First-principles data

- Ba23Sr8PdO32 in P4/mmm, no. 123: r2SCAN0 (remark: the magnetic order is undecided) largest atomic moment 1.36 μB, magnetisation 0.02 T
- LiMnFeO4 in Imma, no. 74: r2SCAN+U largest atomic moment 3.98 μB, magnetisation 0.33 T, lead of parallel spins over the best other order -34 meV per magnetic atom
- Y6CN2 in C2/m, no. 12: r2SCAN+rVV10 largest atomic moment 0.13 μB, magnetisation 0.00 T, size of the spin polarisation at Fermi level 0.00 %
- Rb16Fe15TiF48 in I4/mmm, no. 139: r2SCAN+U largest atomic moment 3.47 μB, magnetisation 0.02 T
- silver hollandite (AgMn4O8): HSE06 (remark: the magnetic order is undecided) largest atomic moment 2.88 μB, magnetisation 1.10 T, lead of parallel spins over the best other order 30 meV per magnetic atom
- Ba3Mn2RuO9 in R-3m, no. 166: r²SCAN largest atomic moment 2.51 μB, magnetisation 0.00 T
- TaMn3 in Fm-3m, no. 225: r²SCAN largest atomic moment 3.83 μB, magnetisation 0.23 T, size of the spin polarisation at Fermi level 3 %, lead of parallel spins over the best other order -61 meV per magnetic atom
- CaMoO3 in Pnma: r2SCAN+U+rVV10 largest atomic moment 1.01 μB, magnetisation 0.00 T, lead of parallel spins over the best other order -65 meV per magnetic atom